First-principles data

According to AM05, C₅Sn₃ in R3m, #160 has a density of states within about 0.2 eV of the Fermi energy of 0.147 states/eV per atom.

According to r²SCAN+rVV10, SnPb₃SeS₃ in Cm, #8 has an enthalpy of formation of -0.7 eV atom⁻¹.

According to HSE06 hybrid DFT, TiGe₃C₄ in P3m1, #156 has a calculated band gap Eg of 1.4 eV.

At the DFT (PBEsol) level, TaV2N3 in P4/mmm (remark: without LO-TO splitting) shows an ω_max(Γ) of 689 1/cm.

At the r2SCAN meta-GGA level, InBAl3Sb5 in Imm2 shows an enthalpy of formation of 0.0 eV atom⁻¹.

According to PET-OMAD-S (machine-learned potential), Hf₄RhIn intermetallic in P4/mmm, #123 ((001) plane strained biaxially by +2.4%) has an energy difference ΔE with respect to the unstrained lattice of 6.868 meV atom⁻¹ and an average in-plane stress (tensile positive) of 2.423 GPa.

At the MACE-MPA-0 (machine-learned potential) level, Cu3Rh4Ge2 in P-3m1 shows an enthalpy of formation of -0.3 eV atom⁻¹.

At the PET-OMat-S (machine-learned potential) level, Ru4NiPd3Si4 in I-42m (remark: without LO-TO splitting) shows an ω_max(Γ) of 430 1/cm.